Formula; Symmetry; Case; Method; Remark; Lowest principal value of the elastic dipole tensor for q = -1, EF = E_VBM (positive = expansive) [eV]; Intermediate principal value of the elastic dipole tensor (positive = expansive) for charge state -1, Fermi level at the VBM [eV]; Maximum eigenvalue of the elastic dipole tensor Pij for q = -1 and EF = E_VBM (positive = expansive) [eV]
monoclinic ZrO2; P21/c; Ca on Zr's site next to a vacancy of O, in its lowest form at each charge; r2SCAN; "the supercell may bias an open shell's anisotropy; not checked against measurements"; 3.7; 5.2; 10.8